Calculated properties

formula  space group  method  energy of formation [eV per atom]
V<sub>2</sub>Nb  Fd-3m, #227  r2SCAN+rVV10  -0.05
Mg<sub>3</sub>SrGeN<sub>4</sub>  P4<sub>2</sub>/m, #84  r2SCAN meta-GGA  -0.89
AgNbO<sub>3</sub> (silver niobate)  R3c, #161  r2SCAN+rVV10  -2.12
BiMgO<sub>4</sub>B  Pnma, #62  HSE06 hybrid DFT  -2.11
BeAlAsSe  R3m  r2SCAN+rVV10  -0.70
Mg<sub>2</sub>Zr<sub>2</sub>TeO<sub>12</sub>B<sub>2</sub>  R3, #146  r2SCAN meta-GGA  -2.72
HfPt3Cu2Be12  Imm2  DFT (PBEsol)  -0.45
WThLi<sub>2</sub>N<sub>4</sub>  Pc, #7  r2SCAN meta-GGA  -1.12
Al<sub>2</sub>GaN<sub>3</sub>  Pnnm, #58  HSEsol  -1.26
Cu3WO6  Pa-3  HSE06 hybrid DFT  -1.27
ordered Sn<sub>0.75</sub>Ge<sub>0.25</sub>Te  R3m, #160  r2SCAN+rVV10  -0.21
Al<sub>3</sub>W<sub>4</sub>B<sub>4</sub>  P4<sub>2</sub>/nmc, #137  r2SCAN+rVV10  -0.32
Ca6N2Te3  R-3c  r2SCAN+rVV10  -1.58
N<sub>2</sub>O<sub>2</sub>B<sub>3</sub>F<sub>11</sub>  C2, #5  r2SCAN+rVV10  -2.25
Cs<sub>2</sub>I<sub>4</sub>O<sub>11</sub>  P1, #1  HSE06 hybrid DFT  -0.56
Li<sub>3</sub>GaF<sub>6</sub> (lithium hexafluorogallate)  P2<sub>1</sub>/c, #14  r2SCAN+D4  -3.10